Computed values

crystal & functional & transition-state I–Si bond length for the bond being broken [Å] & magnitude of the TS imaginary frequency with the slab atoms held fixed [cm-1] & q$_{Bader}$(ads) at the TS [e] & zero-point energy contribution to the forward activation barrier [eV] \\
\hline
dissociation of adsorbed cyclo[CH(SiI$_{2}$)CHCHCHCH] into adsorbed cyclo[CH(SiI)CHCHCHCH] and adsorbed I on the Ni/Si-terminated NiSi(010) slab (axis convention b < a < c) & rev-vdW-DF2 & 3.40 & 32 & -1.24 & -0.01 \\